{"compound": "quartz (silicon(IV) oxide)", "space_group": "P3221", "system": "(Sn_Si + F_i) complex, charge 0, spin 1/2, about C1 symmetry, nucleus: O with 1 Si at 1.68 Å and 1 Sn at 2.07 Å, with the most spin", "method": "r²SCAN on HSE06 geometries", "remark": "HSE06, which gave the structure, may spread the hole too far; in a test radical the isotropic part was over 25% off the all-electron value", "isotropic part of the ¹⁷O hyperfine tensor [MHz]": -89.9, "oxygen-17 anisotropic hyperfine constant b, defined by A∥ = a + 2b [MHz]": -109}